When ZnCa3O4 (Pm-3m, no. 221) is calculated with DFT-LDA, the bulk modulus is 135 GPa.

When Al3B5N8 (Pmm2, no. 25) (at 1 GPa) is calculated with DFT-LDA (remark: doubtful), the orientationally averaged effective hole mass (harmonic average) is 1.235 m_0.

When β-pyrochlore Os2CsO6 (+3% uniaxial strain along [001]) is calculated with GGA-PBE, the volume is 15.3 Å³ per atom.

When NiHgF3 (Pm-3m) is calculated with GGA-PBE, the formation enthalpy is -1.30 eV/atom.